Calculated properties

| Crystal | Space group | experiment | Theory | Result |
|---|---|---|---|---|
| Sc₅Sb₃S | P6₃/mcm, No. 193 | - | r²SCAN | elongation of the equilibrium shape 1; flatness of the equilibrium shape 1.18; share of the equilibrium shape on its main form of face 55 %; mean surface energy of the equilibrium shape 0.94 J/m²; formation energy of a 5 nm particle -1.119 eV per atom; sphericity of the equilibrium shape 0.94 |
| ordered CuIn₀.₅Al₀.₅Se₂ | I4̄, No. 82 | - | HSE06+D3 | formation energy -0.64 eV per atom |
| (100) Hf₃MgN₄ surface | I4/mmm, No. 139 | - | r²SCAN | work function 1.91 eV |
| Ni3Sn-type AlLa₃ | P6₃/mmc, No. 194 | - | r²SCAN | magnetic moment 0.00 μB per atom |
| Zn₁₆CuAg₇B₈O₃₂ | I4̄2m, No. 121 | - | r2SCANh | formation energy -1.67 eV per atom |
| alpha-SnSe | - | band gap 0.9 eV (orthorhombic) | DD-r2SCANH with spin-orbit coupling | calculated band gap 1.10 eV |
| Li4NpO5 | I4/m | - | r2SCAN+U | shear modulus 59 GPa; Young's modulus 145 GPa |
| Ti₆O₇ | C2/m, No. 12 | - | r²SCAN | calculated band gap 0.00 eV |
| V₃Y₂O₉ | P2₁, No. 4 | - | r2SCAN+U | formation energy -3.00 eV per atom |
| Sn₂Na₂Se₃ | I2₁3, No. 199 | - | r2SCANh | calculated least direct gap 1.62 eV; calculated band gap with spin-orbit coupling 1.42 eV; density 4.48 g/cm³; energy above competing phases 52 meV/atom |
| CS₂ | Cmce, No. 64 | - | r2SCAN+rVV10 | formation energy 0.31 eV per atom |
| In₃PdMg | C2/m, No. 12 | - | r2SCAN+rVV10 | formation energy -0.29 eV per atom |